Compound	System	Method	Remark	NQCC C_Q for Ga-71 [MHz]	EFG asymmetry parameter η
amorphous InGaZnO4 of low density (5.24 g/cm³)	Ga atom (neighbours O at 1.81, 1.83 and 1.85 Å; H at 1.64 Å; nearest metal Zn at 2.74 Å; 1.64 Å from the defect) at an O vacancy holding one H (charge -1; as H on metal; the missing O was bonded to 2 Ga and 1 Zn; nearest metals Ga at 1.8 Å, Ga at 1.9 Å, Zn at 2.4 Å, Zn at 3.1 Å and Zn at 3.3 Å)	LAK on r2SCAN geometries	such values missed their lab check; a learned potential made the glass; metals trap two of the electrons, and in HSE06 such forms are almost never as stable as charge +1	-9.0	0.30